Simulation summary

According to r²SCAN+rVV10, orthorhombic Fe$_2$Rb$_3$S$_4$ in Pnma has a ratio of bulk modulus to shear modulus of 1.92, a longitudinal elastic wave velocity (v$_l$) of 3.68 km/s, a shear-wave speed c$_s$ of 2.04 km/s, a Debye sound velocity v$_D$ of 2.27 km/s, a Θ$_D$ of 226 K and a minimum phonon thermal conductivity of 0.48 W/m-K.